Simulation summary

At the r2SCAN level, Ca2Mg [Cmcm] shows a worst-axis resistivity scaling figure of merit ρ0 × λ of 19.0 ×10⁻¹⁶ Ω m² and a transport spin polarization of 0.0 %.

At the r²SCAN+rVV10 level, La3SnSb [Cmmm] shows a worst-axis resistivity scaling figure of merit ρ0 × λ of 128 ×10⁻¹⁶ Ω m².

At the r2SCAN level, CaAu2Al3 [C2/m] shows a worst-axis resistivity scaling figure of merit ρ0 × λ of 21.2 ×10⁻¹⁶ Ω m².

According to r2SCAN, Ba2SrZn6 [P6/mmm] has a worst-axis resistivity scaling figure of merit ρ0 × λ of 18.4 ×10⁻¹⁶ Ω m².

At the r2SCAN level, Sm5Si3C [P63/mcm] shows a worst-axis resistivity scaling figure of merit ρ0 × λ of 74.9 ×10⁻¹⁶ Ω m².

At the r2SCAN level, Zr5Rh4Pd [P4/mmm] shows a worst-axis resistivity scaling figure of merit ρ0 × λ of 16.9 ×10⁻¹⁶ Ω m².

At the r2SCAN level, Ta2BP [P6_3/mmc] shows a worst-axis resistivity scaling figure of merit ρ0 × λ of 26.9 ×10⁻¹⁶ Ω m².

At the r2SCAN level, Ca4Ni3Zn [Pmm2] shows a worst-axis resistivity scaling figure of merit ρ0 × λ of 53.3 ×10⁻¹⁶ Ω m².

At the r2SCAN level, Ca3Ni2Al2 [Pbcm] shows a worst-axis resistivity scaling figure of merit ρ0 × λ of 65.5 ×10⁻¹⁶ Ω m².

According to r2SCAN, Ba6Si5N2 [Pmmn] has a worst-axis resistivity scaling figure of merit ρ0 × λ of 788 ×10⁻¹⁶ Ω m².

According to r2SCAN, Ag4Zn3Ga [P4/mmm] has a worst-axis resistivity scaling figure of merit ρ0 × λ of 11.9 ×10⁻¹⁶ Ω m².

At the r2SCAN level, Ca5Si4 [C2/m] shows a worst-axis resistivity scaling figure of merit ρ0 × λ of 118 ×10⁻¹⁶ Ω m².

At the r2SCAN level, LaCuSi [I4_1md] shows a worst-axis resistivity scaling figure of merit ρ0 × λ of 29.3 ×10⁻¹⁶ Ω m².

According to r2SCAN, RuIr3O8 [Immm] has a worst-axis resistivity scaling figure of merit ρ0 × λ of 19.5 ×10⁻¹⁶ Ω m² and a transport spin polarization of 31 %.

At the r2SCAN level, Cr2CoPd9 [P4/mmm] shows a worst-axis resistivity scaling figure of merit ρ0 × λ of 17.7 ×10⁻¹⁶ Ω m².

According to r2SCAN, Pd2Pt9Ag [P4/mmm] has a worst-axis resistivity scaling figure of merit ρ0 × λ of 7.66 ×10⁻¹⁶ Ω m² and a transport spin polarization of 5 %.